[r2SCAN+rVV10 with HSE06 band edges] BaHgSe2 (space group Pmc21), La on Ba's site, site 2a at 0 0.1 0, in the growth that favours it most (remark: further charges may be stable): formation energy for E_F in the middle of the band gap = -0.29 eV